{"formula": "BaF2 (barium difluoride)", "sg": "P4/nmm, tetragonal", "xc": "r2SCAN", "energy of formation [eV/atom]": -4.13, "experiment": "BaF2 (Fm-3m): formation enthalpy = -1207.1 kJ/mol, or -4.1703 eV/atom (298 K)"}
{"formula": "Li2Ni3FeSc2O8", "sg": "C2", "xc": "r2SCAN+U", "energy of formation [eV/atom]": -2.29}
{"formula": "Ta11Se2S3", "sg": "P21/m, monoclinic", "xc": "r2SCAN+rVV10", "energy of formation [eV/atom]": -0.53}
{"formula": "Ag15CuCd8Ge8Se32", "sg": "P1", "xc": "HSEsol", "energy of formation [eV/atom]": -0.38}
{"formula": "Pd3Al4", "sg": "R3, rhombohedral", "case": "spin-restricted", "xc": "r2SCAN", "energy of formation [eV/atom]": -0.68}
{"formula": "Ta12MoO33", "sg": "C2, monoclinic", "xc": "HSE06", "energy of formation [eV/atom]": -2.87}
{"formula": "Ba6Sr20MgO26", "sg": "I4mm, tetragonal", "xc": "r2SCAN", "energy of formation [eV/atom]": -2.81}
{"formula": "Y2Zr6P9", "sg": "P-31m, trigonal", "xc": "r2SCAN", "energy of formation [eV/atom]": -1.49}